chlorine-terminated silicon (100) (2×1, one chlorine per dimer atom) compared to amorphous SiO2 with 4.1 OH groups per square nanometer, initial uptake of MoOCl4 with no inhibitor, p_precursor = 10 Pa by transition-state theory on optB88-vdW//r²SCAN+rVV10 (no better than guessing on published processes) (remark: r2SCAN+rVV10 missed its lab check on sticking probabilities; first steps on ideal surfaces, not a film's selectivity; one patch of a glass that a learned potential made; the limits are for a further step that takes 1 s or no time; the slab has a lower form; this approach missed its lab check on selectivity; uptake on Cl-terminated Si may be too low) => lower limit of log10 of the uptake rate on Cl-terminated Si over that on SiO2 (250 °C) -14.1, lower limit of log10 of the uptake rate on Cl-terminated Si over that on SiO2 (400 °C) -13.6, lower limit of log10 of the uptake rate on Cl-terminated Si over that on SiO2 (550 °C) -13.2, upper limit of log10 of the uptake rate on Cl-terminated Si over that on SiO2 (250 °C) -8.4, upper limit of log10 of the uptake rate on Cl-terminated Si over that on SiO2 (400 °C) -6.6, upper limit of log10 of the uptake rate on Cl-terminated Si over that on SiO2 (550 °C) -5.3